gaseous SnMe(NMe2)3⁻ (doublet, anion of: tris(dimethylamido)(methyl)tin) was studied in ωB97X-D3(BJ), where its ∠(N–Sn–N)_max equals 166 deg.